Simulation summary

At the r²SCAN level, amorphous Si57Al27Y16 oxynitride with 20% N (remark: a learned potential made the glass) shows a static relative permittivity of 8.56.